First-principles data

Within HSE, ZnNiB2O5 [P-1] is found to have a formation energy per atom of -2.08 eV per atom. Within r²SCAN, Mo2LaSbO9 [C2/c, #15] is found to have a formation energy per atom of -2.39 eV per atom. Within r²SCAN, Ti2Al18Ga4NiMg2Na2O41 [Cm, #8] is found to have a formation energy per atom of -2.96 eV per atom. Within r²SCAN, Nb6K2P3S6 [Pmc21, #26] is found to have a formation energy per atom of -1.33 eV per atom. Cr5Mn2SbO12 [P-1, #2] was studied in r2SCAN+U, where its formation energy per atom equals -2.17 eV per atom. Within r2SCAN+rVV10, HgAg2GeTe4 [I-4, #82] is found to have a formation energy per atom of -0.09 eV per atom. tetragonal lanthanum orthovanadate was studied in r²SCAN, where its formation energy per atom equals -3.30 eV per atom. Within GGA-PBEsol, CuIrMg [Imma, #74] is found to have a formation energy per atom of -0.16 eV per atom. Within r²SCAN, ZnCa2Si2O7 [P-421m, #113] is found to have a formation energy per atom of -3.00 eV per atom. Within HSE, LiZn2BS4 [Pmc21] is found to have a formation energy per atom of -0.92 eV per atom. NaCa2YO4 [I41/amd] was studied in r²SCAN, where its formation energy per atom equals -3.14 eV per atom. Os2Hf3Sb2 [I4/mmm, #139] was studied in r²SCAN, where its formation energy per atom equals -0.52 eV per atom. Within r²SCAN, Nd6Ge2RuS14 [P3, #143] is found to have a formation energy per atom of -1.74 eV per atom. Ti9O17 [P-1] was studied in r²SCAN, where its formation energy per atom equals -3.30 eV per atom. Au3Mg [I4/mmm, #139] was studied in r²SCAN, where its formation energy per atom equals -0.40 eV per atom. Within r²SCAN, Ni2KSi2 [I4/mmm, #139] is found to have a formation energy per atom of -0.17 eV per atom.